{"compound": "Ga3SbBi2", "space_group": "P3m1", "method": "PW91+SOC", "remark": "doubtful", "DOS within ~0.2 eV of E_F [states/eV per atom]": 0.083}
{"compound": "ordered Hf0.75Zr0.25N", "space_group": "C2/m, no. 12", "system": "under biaxial strain of -1% in the (010) plane", "method": "DFT (PBE)", "DOS within ~0.2 eV of E_F [states/eV per atom]": 0.317, "E(ε) − E(0) [meV/atom]": 3.958, "average in-plane stress (σ_xx + σ_yy)/2 (tensile > 0) [GPa]": -5.251}
{"compound": "Sc4In2SbAs", "space_group": "P4/mmm", "method": "LAK", "DOS within ~0.2 eV of E_F [states/eV per atom]": 0.761}
{"compound": "PbSiAs2", "space_group": "R3m", "method": "PBE+D3(BJ)", "DOS within ~0.2 eV of E_F [states/eV per atom]": 0.182, "average v_F [10⁵ m/s]": 4.078}
{"compound": "β′-AgZn", "space_group": "Pm-3m, no. 221", "system": "+2% biaxial (001) strain at constant perpendicular cell length", "method": "r2SCAN meta-GGA", "DOS within ~0.2 eV of E_F [states/eV per atom]": 0.239, "average v_F [10⁵ m/s]": 14.59, "E(ε) − E(0) [meV/atom]": 8.365, "average in-plane stress (σ_xx + σ_yy)/2 (tensile > 0) [GPa]": 4.154}
{"compound": "Co6RuPtC2", "space_group": "P4/mmm, no. 123", "method": "DFT (PBEsol)", "DOS within ~0.2 eV of E_F [states/eV per atom]": 1.357, "spin polarization around the Fermi energy [%]": -18.64}
{"compound": "L10 NiFe", "space_group": "P4/mmm", "system": "+1% biaxial strain in the (001) plane", "lab value": "unstrained Fe0.5Ni0.5 (alloy, Fm-3m): ordered moment = 2.54 μB (single crystal, for Fe, 300 K, disordered, neutron scattering)", "method": "DFT (PBE)", "DOS within ~0.2 eV of E_F [states/eV per atom]": 0.647, "average v_F [10⁵ m/s]": 4.646, "spin polarization around the Fermi energy [%]": -49.77, "highest spin magnetic moment among all atomic sites [μ_B]": 2.657, "E(ε) − E(0) [meV/atom]": 1.722, "average in-plane stress (σ_xx + σ_yy)/2 (tensile > 0) [GPa]": 2.397}
{"compound": "NbMoAs2", "space_group": "Pmm2, no. 25", "system": "under biaxial strain of +1% in the (010) plane", "method": "DFT (PBEsol)", "DOS within ~0.2 eV of E_F [states/eV per atom]": 0.438, "average v_F [10⁵ m/s]": 3.798, "E(ε) − E(0) [meV/atom]": 2.399, "average in-plane stress (σ_xx + σ_yy)/2 (tensile > 0) [GPa]": 2.400}
{"compound": "LiIrGa2", "space_group": "Fm-3m", "method": "DFT-LDA", "DOS within ~0.2 eV of E_F [states/eV per atom]": 0.402, "average v_F [10⁵ m/s]": 7.960}
{"compound": "MoFe2Al", "space_group": "Fm-3m, no. 225", "method": "DFT (PBE)", "DOS within ~0.2 eV of E_F [states/eV per atom]": 0.858, "average v_F [10⁵ m/s]": 1.940, "spin polarization around the Fermi energy [%]": 81.81, "highest spin magnetic moment among all atomic sites [μ_B]": 0.441}
{"compound": "Sr2NbTiO6", "space_group": "P4/mmm", "method": "DFT (PBEsol)", "DOS within ~0.2 eV of E_F [states/eV per atom]": 0.191}
{"compound": "BaPt3O6", "space_group": "Cmmm, no. 65", "method": "DFT (PBEsol)", "DOS within ~0.2 eV of E_F [states/eV per atom]": 0.304}